Simulation summary

With r2SCAN, we obtain for the (001) surface of ErIrSi [Pnma] (ending in Er over Si) a surface energy σ of 1.91 J m⁻².

Calculations on the (100) surface of Y7Au2Te2 [Imm2] (ending in Y7Au2Te2 over Y7Au2Te2) with r2SCAN yield a surface energy σ of 1.08 J m⁻².

With r2SCAN, we obtain for the (01-12) facet of MgB9N [R-3m] (Mg (out of MgN) termination above N (out of MgN) and B) a surface energy σ of 3.48 J m⁻².

Calculations on the (010) surface of CsHg5Cl11 [C2/m] (ending in 2 Cl over 2 Hg) with r²SCAN+rVV10 yield a surface energy σ of 0.19 J m⁻².

With r²SCAN+rVV10, we obtain for the (101) facet of BaP4Te2 [Pnma] (a half-occupied layer of Te termination above Ba) a surface energy σ of 0.41 J m⁻².

With r2SCAN, we obtain for the (101) surface of LaMnSbO [P4/nmm] (ending in La over MnO) a surface energy σ of 0.83 J m⁻².

Calculations on the (001) facet of rubidium chlorochromate (RbCrO3Cl) [P21/c] (O termination above RbCrCl) with r2SCAN yield a surface energy σ of 0.15 J m⁻².

Calculations on the (010) facet of PbBaSi2O6 [Cmcm] (Ba termination above 4 O) with r2SCAN yield a surface energy σ of 0.66 J m⁻².

With r2SCAN, we obtain for the (0001) facet of Sn5GaMn6Zr [P-6m2] (a half-occupied layer of Sn termination above Sn) a surface energy σ of 0.85 J m⁻².

Calculations on the (110) surface of CoBe5 [F-43m] (ending in half a plane of Be over CoBe3) with r2SCAN yield a surface energy σ of 2.49 J m⁻².

Calculations on the (01-1) facet of copper selenite (CuSeO3) [P-1] (Se (out of SeO) termination above O, a half-occupied layer of Cu, O (out of SeO) and O) with r2SCAN yield a surface energy σ of 0.23 J m⁻².

Calculations on the (001) facet of Sc5SiTe5 [C2/m] (a half-occupied layer of Te termination above Te and Sc) with r²SCAN+rVV10 yield a surface energy σ of 0.68 J m⁻².